crystal	symmetry	theory	result
Pt1 S3 Sr1	Pnma	r2SCAN meta-GGA	nearest neighbours (Pt–S) 2.39 Å; nearest neighbours (Sr–S) 2.99 Å
Ag1 Ga2 Sc1	Pnma	r2SCAN meta-GGA	nearest neighbours (Ag–Ga) 2.58 Å; nearest neighbours (Ga–Ga) 2.60 Å; nearest neighbours (Sc–Ga) 2.86 Å
Ba3 Mg1 O9 Sn2	P-3m1	r2SCAN meta-GGA	nearest neighbours (Sn–O) 2.05 Å; nearest neighbours (Mg–O) 2.09 Å; nearest neighbours (Ba–O) 2.91 Å
Ge2 Se3 Sn1 Y6	C2/m	r²SCAN+rVV10	nearest neighbours (Y–Ge) 2.87 Å; nearest neighbours (Y–Se) 2.91 Å; nearest neighbours (Y–Sn) 2.98 Å
Ca1 Co1 H6 K1	F-43m	r2SCAN meta-GGA	nearest neighbours (Co–H) 1.54 Å; nearest neighbours (Ca–H) 2.60 Å; nearest neighbours (K–H) 2.60 Å
Al1 Mn3 Pd12	P4/mmm	r2SCAN meta-GGA	nearest neighbours (Pd–Al) 2.72 Å; nearest neighbours (Pd–Pd) 2.72 Å; nearest neighbours (Mn–Pd) 2.76 Å
La8As4P3S	R-3m	r²SCAN+rVV10	nearest neighbours (La–P) 3.02 Å; nearest neighbours (La–As) 3.04 Å; nearest neighbours (La–S) 3.05 Å
As2 Cu3 Na2 Rb1	R-3m	r2SCAN meta-GGA	nearest neighbours (Cu–As) 2.35 Å; nearest neighbours (Na–As) 3.09 Å; nearest neighbours (Rb–As) 3.53 Å
KLiCdH4	P63	r2SCAN meta-GGA	nearest neighbours (Cd–H) 1.81 Å; nearest neighbours (Li–H) 1.82 Å; nearest neighbours (K–H) 2.83 Å
Br2 I2 Pd1 Rb2	Pmm2	r²SCAN+rVV10	nearest neighbours (Pd–Br) 2.50 Å; nearest neighbours (Pd–I) 2.61 Å; nearest neighbours (Rb–Br) 3.46 Å
Cs2YPuSe4	P2/m	r²SCAN+rVV10	nearest neighbours (Y–Se) 2.89 Å; nearest neighbours (Pu–Se) 2.94 Å; nearest neighbours (Cs–Se) 3.56 Å
RbMg2Zn2P3	R-3m	r2SCAN meta-GGA	nearest neighbours (Zn–P) 2.32 Å; nearest neighbours (Mg–P) 2.51 Å; nearest neighbours (Rb–P) 3.47 Å
Co1 Cu1 Pt2	P4/mmm	r2SCAN meta-GGA	nearest neighbours (Co–Pt) 2.63 Å; nearest neighbours (Pt–Cu) 2.66 Å
Ca3 Ir3 Mg1	Cmcm	r2SCAN meta-GGA	nearest neighbours (Ir–Ir) 2.50 Å; nearest neighbours (Mg–Ir) 2.62 Å; nearest neighbours (Ca–Ir) 3.00 Å
Nb2Co2Ir	P4/mbm	r2SCAN meta-GGA	nearest neighbours (Co–Co) 2.28 Å; nearest neighbours (Nb–Co) 2.44 Å; nearest neighbours (Co–Ir) 2.70 Å
BiGa2CrO6	C2/c	r²SCAN+U	nearest neighbours (Ga–O) 1.84 Å; nearest neighbours (Cr–O) 1.98 Å; nearest neighbours (Bi–O) 2.12 Å